Formula  System  Theory  Remark  Result
HfO2 (monoclinic, P21/c)  -3% biaxial strain relative to the polar phase's (111) plane, lowest-energy orientation for this phase  DFT-r2SCAN  not checked against measurements; the monoclinic phase is strongly distorted  mean static permittivity (at fixed strain) 19.1; static permittivity normal to the film (at fixed strain, with its long axis at about 55° to the film's normal, its twofold axis at about 55° to the film's normal and the normal within its acute angle) 18.7; mean optical permittivity 4.54; lowest principal static permittivity (at fixed strain) 14.4; middle principal static permittivity (at fixed strain) 18.8; highest principal static permittivity (at fixed strain) 24.2
Si-doped m-ZrO2 (P21/c), 6.25 cat% Si  on a (111) polar-phase template at +1% epitaxial strain, in its own energetically favored orientation, one Zr30Si2O64 quasirandom configuration  DFT-PBEsol  not checked against measurements; the monoclinic phase is strongly distorted  mean static permittivity (at fixed strain) 30.4; static permittivity normal to the film (at fixed strain, with its long axis at about 55° to the film's normal, its twofold axis at about 55° to the film's normal and the normal within its acute angle) 23.8; mean optical permittivity 5.18; lowest principal static permittivity (at fixed strain) 19.4; middle principal static permittivity (at fixed strain) 26.9; highest principal static permittivity (at fixed strain) 44.9
carbon-doped Hf0.5Zr0.5O2 in the polar Pca2_1 phase, C on 3.12% of cation sites  no applied stress, one SQS realization with cell contents Zr16Hf15CO64  r²SCAN+rVV10  -  mean static permittivity (at fixed strain) 22.1; static permittivity along the long axis a (at fixed strain) 19.7; static permittivity along b (at fixed strain) 23.0; static permittivity along the polar axis c (at fixed strain) 23.6
Sc-doped polar orthorhombic HfO2 (Pca2₁) with Sc on 6.25% of cation sites and charge-compensating vacancies on 1.56% of O sites  (111) film, +2% biaxial strain, one Hf30Sc2O63 SQS  r²SCAN+rVV10  not checked against measurements  mean static permittivity (at fixed strain) 23.5; static permittivity normal to the film (at fixed strain) 21.7; mean optical permittivity 4.68; static permittivity along the long axis a (at fixed strain) 19.9; static permittivity along b (at fixed strain) 24.9; static permittivity along the polar axis c (at fixed strain) 25.8